Computed values

compound  space group  system  measured  functional  enthalpy of formation [eV atom⁻¹]
Hf2FeP2  P6_3/mmc  treated as non-magnetic  -  DFT (r2SCAN)  -1.00
Fe2PdBr8  C2/m  -  -  r2SCAN+U+rVV10  -0.53
Ti2Ni2Sn  P4/mbm  -  -  DFT (r2SCAN)  -0.47
TlBiCu2O4  Imm2  -  -  DFT (r2SCAN)  -0.87
LiGaSi2N4  I-4  -  -  hybrid DFT (HSE06)  -1.03
brucite-type ferrous hydroxide  -  -  formation enthalpy = -568.19 kJ/mol (298 K)  r2SCAN+rVV10  -1.14
sodium trichloride  Pa-3  -  -  DFT (r2SCAN)  -1.03
Ba3Ru4As4  I-43m  -  -  DFT (PBE)  -0.55
AgInSiTe4  I-4  -  -  HSE06+D3  -0.23
PbGeTeS  R3m  -  -  DFT (PBE)  -0.28
LuNi2Sn2  P21/m  -  -  DFT (r2SCAN)  -0.41
ZrCu2BeAl2  Cmmm  -  -  DFT (r2SCAN)  -0.36
Mn3SnSe5  C2221  -  -  r2SCAN+rVV10  -0.71
Tl2PbSnS4  Cc  -  -  r2SCAN+rVV10  -0.53
Ta2ReOs  Fm-3m  -  -  DFT (r2SCAN)  -0.43
strontium lanthanum gallate  I4mm  -  -  r2SCAN+rVV10  -3.07
CsCuHg2Se3  Ama2  -  -  r2SCAN+rVV10  -0.53
ZnHf(BO3)2  R-3  -  -  hybrid DFT (HSE06)  -2.64
Ag(AsF6)F  Imma  -  -  DFT (r2SCAN)  -1.97
Li3Pt2H12  P-4m2  -  -  DFT (r2SCAN)  -0.20
AgZnPS4  I-4  -  -  DFT (r2SCAN)  -0.47
LiAgCu2Se2  P4mm  -  -  DFT (r2SCAN)  -0.42
AlRhF8  C2/m  -  -  DFT (r2SCAN)  -2.34
monoclinic tungsten diphosphide  -  -  -  DFT (r2SCAN)  -0.38